Formula & Space group & Theory & Result \\
\hline
Ga3In4MgSr2 & #115 & r2SCAN meta-GGA & electrons per atom (filled shells, Ga 4p) 2.5; band centre from the Fermi level (filled shells, Ga 4p) -3.05 eV \\
Ga3Pt4Sc2 & #12 & r2SCAN meta-GGA & electrons per atom (filled shells, Ga 4p) 2.3; band centre from the Fermi level (filled shells, Ga 4p) -3.81 eV \\
SnBa3N & #221 & r2SCAN+rVV10 & electrons per atom (filled shells, N 2p) 4.7; band centre from the Fermi level (filled shells, N 2p) -1.07 eV \\
Ta2NiMg2O8 & #15 & r2SCAN+U & electrons per atom (filled shells, Ni 3d) 8.2; band centre from the valence band top (filled shells, Ni 3d) -2.24 eV; electrons per atom (filled shells, Ta 5d) 2.3; band centre from the valence band top (filled shells, Ta 5d) -3.88 eV; electrons per atom (filled shells, O 2p) 5.1; band centre from the valence band top (filled shells, O 2p) -2.60 eV \\
SnAg2YS4 & #119 & r2SCAN meta-GGA & electrons per atom (filled shells, Ag 4d) 9.8; band centre from the Fermi level (filled shells, Ag 4d) -3.66 eV; electrons per atom (filled shells, Y 4d) 1.7; electrons per atom (filled shells, Sn 5s) 1.6; band centre from the Fermi level (filled shells, Sn 5s) -6.38 eV; electrons per atom (filled shells, Sn 5p) 1.8 \\
Ir4MnY2P3 & #115 & r2SCAN meta-GGA & electrons per atom (filled shells, Y 4d) 2.2; band centre from the Fermi level (filled shells, Y 4d) -3.20 eV; electrons per atom (filled shells, Mn 3d) 5.7; band centre from the Fermi level (filled shells, Mn 3d) -2.82 eV; electrons per atom (filled shells, Ir 5d) 7.9; band centre from the Fermi level (filled shells, Ir 5d) -3.81 eV \\
InMgCuF6 & #102 & r2SCAN meta-GGA & electrons per atom (filled shells, Cu 3d) 9.8; band centre from the Fermi level (filled shells, Cu 3d) -0.47 eV; electrons per atom (filled shells, In 5s) 0.4; band centre from the Fermi level (filled shells, In 5s) -9.45 eV; electrons per atom (filled shells, In 5p) 0.5; band centre from the Fermi level (filled shells, In 5p) -7.91 eV \\
HgAsBr & #11 & r2SCAN+rVV10 & electrons per atom (filled shells, Hg 5d) 9.9; band centre from the valence band top (filled shells, Hg 5d) -6.64 eV; electrons per atom (filled shells, As 4s) 1.8; band centre from the valence band top (filled shells, As 4s) -10.16 eV; electrons per atom (filled shells, As 4p) 3.3; band centre from the valence band top (filled shells, As 4p) -2.69 eV \\
Al5RhFe4 & #47 & r2SCAN meta-GGA & electrons per atom (filled shells, Fe 3d) 6.9; band centre from the Fermi level (filled shells, Fe 3d) -2.45 eV; electrons per atom (filled shells, Rh 4d) 8.5; band centre from the Fermi level (filled shells, Rh 4d) -3.24 eV; electrons per atom (filled shells, Al 3p) 2.3; band centre from the Fermi level (filled shells, Al 3p) -4.25 eV \\
Cs2Ge3I8 & C2/m & r2SCAN+rVV10 & electrons per atom (filled shells, Cs 5p) 6.0; band centre from the valence band top (filled shells, Cs 5p) -7.90 eV; electrons per atom (filled shells, Ge 4s) 2.0; band centre from the valence band top (filled shells, Ge 4s) -6.28 eV; electrons per atom (filled shells, Ge 4p) 1.8; electrons per atom (filled shells, I 5p) 5.3 \\
Cu4Co3Hf2 & #69 & r2SCAN meta-GGA & electrons per atom (filled shells, Hf 5d) 3.3; band centre from the Fermi level (filled shells, Hf 5d) -2.82 eV; electrons per atom (filled shells, Co 3d) 7.8; band centre from the Fermi level (filled shells, Co 3d) -2.66 eV; electrons per atom (filled shells, Cu 3d) 9.7; band centre from the Fermi level (filled shells, Cu 3d) -3.45 eV \\
Pd2LaH3 & #9 & r2SCAN meta-GGA & electrons per atom (filled shells, La 5d) 1.8; band centre from the valence band top (filled shells, La 5d) -2.66 eV; electrons per atom (filled shells, La 4f) 0.2; band centre from the valence band top (filled shells, La 4f) -2.03 eV; electrons per atom (filled shells, Pd 4d) 9.3; band centre from the valence band top (filled shells, Pd 4d) -2.85 eV \\